Simulation summary

[r2SCAN] HfTiGeSi3 in C2, -0.5% uniaxial strain along [100]: computed band gap = 0.00 eV
[PBE] Rb2N2O3Se2S in Pm, monoclinic, (001) biaxial strain, ε = +0.8%: computed band gap = 1.10 eV
[HSE06@PBE] PbSiC2 in P3m1, trigonal, (10-10) biaxial strain, ε = -1%: computed band gap = 1.48 eV
[HSE06@PBE] tetragonal rutile tin dioxide, under uniaxial strain of +1% in the [100] direction: computed band gap = 2.71 eV [observed: unstrained SnO2 (P42/mnm): band gap = 3.62 eV (300 K)]
[HSE06@PBE] rubidium germanium iodide (RbGeI3) in Pm-3m, cubic, at 0.5 gigapascals: computed band gap = 1.03 eV
[revPBE] TiNbN2 in P-6m2, hexagonal, at 2 gigapascals: computed band gap = 0.00 eV
[HSE06@PBE] Zn2SSe in R3m, +0.75% uniaxial strain along [1-100]: computed band gap = 2.34 eV
[rVV10] zinc silicon nitride (ZnSiN2) in P3m1, trigonal, (11-20) biaxial strain, ε = +1%: computed band gap = 0.53 eV
[GW (G0W0 from PBE)] cubic perovskite lanthanum aluminate, at 6 gigapascals: computed band gap = 4.88 eV [observed: LaAlO3 (phase not stated) at ambient pressure: band gap = 5.8 eV]
[PBE] α-gallium, (100) plane strained biaxially by +1%, remaining dimensions unchanged: computed band gap = 0.00 eV [observed: unstrained Ga (Cmce): band gap = 0 eV (a metal, no gap)]
[HSE06@PBE] Li2TaNbO6 in R3, +3% uniaxial strain along [0001]: computed band gap = 5.43 eV
[PBE] HfZr2TaO8 in P-4m2, tetragonal: computed band gap = 0.00 eV
[B3LYP] zinc-blende CdS in F-43m, +3% uniaxial strain along [001], other dimensions held: computed band gap = 2.27 eV [observed: unstrained CdS (sphalerite, F-43m): band gap = 2.42 eV (298 K)]
[HSE06@PBE] Na2LaYO4 in C2/m, monoclinic: computed band gap = 5.52 eV
[HSE06] SnSi3O8 in P3m1, trigonal: computed band gap = 5.05 eV
[PBEsol] MnFePd6 in P4/mmm, tetragonal, (001) biaxial strain, ε = +1.5%: computed band gap = 0.00 eV